Calculated properties

Calculations on a free-standing 2D crystal of LaScGeI2 with DFT-PBEsol yield an E$_{form}$ of -1.3 eV per atom.
Calculations on vanadium nickel silicide (V$_6$Ni$_7$Si$_{16}$) [Fm$\bar{3}$m] with DFT-PBE yield an E$_{form}$ of -0.2 eV per atom.
With DFT-PBEsol, we obtain for Ag$_2$AuSn intermetallic [Pmm2] (remark: doubtful: it includes the strain energy of another functional's geometry) an E$_{form}$ of -0.1 eV per atom.
Calculations on ordered Hf$_{0.25}$Zr$_{0.75}$N [C2/m] with DFT (LDA) (remark: doubtful: it includes the strain energy of another functional's geometry) yield an E$_{form}$ of -2.2 eV per atom.
With SevenNet-0 (machine-learned potential), we obtain for wolframite-type TaScO$_4$ an E$_{form}$ of -3.2 eV per atom.
Calculations on ordered In$_{0.5}$Ga$_{0.5}$Sb [P3m1] with DFT (LDA) yield an E$_{form}$ of -0.1 eV per atom.
Calculations on lead bismuth tantalum oxide (Pb$_2$BiTaO$_6$) [P4/mmm] with DFT-r2SCAN yield an E$_{form}$ of -1.6 eV per atom.
With DFT-PBE, we obtain for aluminum silver copper chloride (Al$_2$AgCuCl$_8$) [P$\bar{4}$] an E$_{form}$ of -1.2 eV per atom.